Within mTASK, C7H7Cl2CuN7 in P-1 is found to have a maximum spin magnetic moment on a single atom of 0.627 μB.
Y2S2Te in I4/mmm was studied in DFT (PBEsol) (remark: doubtful: the cell is unstable against strain in DFT), where its elastic tensor component C11 equals 75.71 GPa, its elastic tensor component C12 equals 48.60 GPa, its elastic tensor component C13 equals 19.24 GPa, its elastic tensor component C33 equals 90.75 GPa and its elastic tensor component C44 equals -20.38 GPa.
PoBiBr in P3m1 was studied in r2SCAN+rVV10, where its mean atomic volume equals 35.8 A^3/atom.
CdB2O4 in I4/m (-2.4% uniaxial strain along [001]) was studied in GLLB-SC, where its conduction-band effective mass equals 0.67 mₑ.
Nb3Au2 in I4/mmm was studied in HSE06 hybrid DFT, where its elastic tensor component C33 equals 284.3 GPa, its elastic tensor component C44 equals 46.91 GPa, its ν (Hill average) equals 0.358, its polycrystalline longitudinal sound velocity equals 4.604 km/s, its speed of sound (shear waves, polycrystal) equals 2.168 km/s and its elastic Debye temperature θ_D equals 279.6 K.
Within r2SCAN meta-GGA, SrCuSe2 in Cmcm is found to have a density of states N(E) averaged over approximately E_F ± 0.2 eV of 0.135 states/eV per atom.
Hf5Bi4 in I4/m (-1.6% biaxial strain in the (001) plane) was studied in DFT (PBEsol), where its density of states N(E) averaged over approximately E_F ± 0.2 eV equals 1.085 states/eV per atom, its strain energy per atom equals 3.953 meV/atom and its average in-plane stress (tensile positive) equals -1.097 GPa.
Cr2FeGaN in P4/mmm was studied in DFT (PBEsol), where its bulk modulus K equals 246 GPa.